Calculated properties

cadmoindite (In2CdS4) was studied in r2SCAN, where its density equals 4.80 g/cm³, its energy above competing phases equals -35 meV/atom and its cohesive energy equals 3.34 eV/atom. Experimentally, it has a density of 4.934 g/cm³ (spinel, X-ray density).
Within an optimally tuned hybrid (PBE-based, with a spin-orbit correction), Ca3Al2As2Se2 (R-3m) is found to have a computed excess of the least direct gap over the band gap, by the optimally tuned hybrid of 0.58 eV.